First-principles data

[DD-PBE0 on HSE06 geometries] monoclinic HfO2 in P21/c, Si on Hf's site next to interstitial Cu, charge +2, spin 1/2, about C1 symmetry, nucleus: Hf with 7 O at 2.04 to 2.26 Å, 3.97 Å from the atom with the most spin (remark: hardly checked against measurements for such a metal; the isotropic part lacks core polarization): isotropic ¹⁷⁷Hf hyperfine coupling a = 2.73 MHz, axial ¹⁷⁷Hf hyperfine coupling b (A∥ = a + 2b) = 0.80 MHz